Computed values

When orthorhombic PtGeAs in No. 61 is calculated with DFT (r2SCAN), the electron effective mass is 0.79 m_e.
We ran DFT (r2SCAN) on CsGd(SeO4)2 in P-3 and found that its electron effective mass is 2.20 m_e.
When Na2AgAs in Cmcm is calculated with DFT (r2SCAN), the electron effective mass is 0.30 m_e.
When C6H6IKO4S in P21/c is calculated with r2SCAN+rVV10, the electron effective mass is 6.00 m_e.
Experimentally, CaO (phase not stated) has an electron mass of 0.68 m_e (700 to 800 K, polaron, Hall mobility). When rock-salt CaO is calculated with DFT (r2SCAN), the electron effective mass is 0.57 m_e.
We ran r2SCAN+U on tetragonal CeOCl in No. 129 and found that its electron effective mass is 1.70 m_e.
We ran r2SCAN+rVV10 on monoclinic C6H14N4O8S2 in No. 9 and found that its electron effective mass is 22.00 m_e.
We ran DFT (r2SCAN) on tetragonal Na2H2S in No. 139 and found that its electron effective mass is 0.45 m_e.
When monoclinic Li2Cu2NpSe4 (lithium copper neptunium selenide) in No. 12 is calculated with DFT (r2SCAN), the electron effective mass is 6.60 m_e.
We ran r2SCAN+rVV10 on monoclinic C2H8Cl6CuNZr in No. 14 and found that its electron effective mass is 11.00 m_e.
When D03 V3Al is calculated with DFT (r2SCAN), the electron effective mass is 0.47 m_e.
When TmOI in P4/nmm is calculated with r2SCAN+rVV10, the electron effective mass is 2.00 m_e.
When monoclinic Y3CuSe6 (yttrium copper selenide) in No. 11 is calculated with DFT (r2SCAN), the electron effective mass is 0.15 m_e.
When SrCdMn2F8 in Cmmm is calculated with r2SCAN+U, the electron effective mass is 0.57 m_e.
When Ac(CN2)I in P21/m is calculated with DFT (r2SCAN), the electron effective mass is 1.30 m_e.
We ran DFT (r2SCAN) on tetragonal SrEuGe2N4 in No. 82 and found that its electron effective mass is 0.31 m_e.
We ran r2SCAN+rVV10 on SbF5 in C2/c and found that its electron effective mass is 0.84 m_e.
We ran r2SCAN+rVV10 on C19H14O2 in P-1 and found that its electron effective mass is 2.10 m_e.
When monoclinic CsCrP2Se2S5 in No. 5 is calculated with r2SCAN+rVV10, the electron effective mass is 4.30 m_e.
We ran DFT (r2SCAN) on tetragonal Cs3PdH7 (cesium palladium hydride) in No. 127 and found that its electron effective mass is 0.73 m_e.
When orthorhombic CsRbLi4As2 (cesium rubidium lithium arsenide) in No. 25 is calculated with r2SCAN+rVV10, the electron effective mass is 0.28 m_e.
We ran r2SCAN+rVV10 on Rb2ZnCl4 in Pnma and found that its electron effective mass is 0.44 m_e.
When orthorhombic FrAu2As (francium gold arsenide) in No. 63 is calculated with r2SCAN+rVV10, the electron effective mass is 0.23 m_e.
When Ca6Sn2NF in Fm-3m is calculated with DFT (r2SCAN), the electron effective mass is 0.13 m_e.
We ran DFT (r2SCAN) on monoclinic Mg2ZrO4 (magnesium zirconium oxide) in No. 12 and found that its electron effective mass is 0.97 m_e.
We ran r2SCAN+rVV10 on tetragonal Cs2PbBr2Cl4 in No. 139 and found that its electron effective mass is 0.40 m_e.
We ran r2SCAN+U on tetragonal Sr2CrSbO6 in No. 87 and found that its electron effective mass is 0.77 m_e.
When monoclinic SrTeF6 in No. 12 is calculated with DFT (r2SCAN), the electron effective mass is 2.90 m_e.
We ran r2SCAN+U on monoclinic Na2Ni2FeO6 (sodium nickel iron oxide) in No. 12 and found that its electron effective mass is 14.00 m_e.
We ran DFT (r2SCAN) on cubic K2NpHfO6 (potassium neptunium hafnium oxide) in No. 225 and found that its electron effective mass is 4.10 m_e.
When K2InTiI6 in P1 is calculated with r2SCAN+U+rVV10, the electron effective mass is 10.00 m_e.
We ran DFT (r2SCAN) on NaSr2MnH6 in Fm-3m and found that its electron effective mass is 1.90 m_e.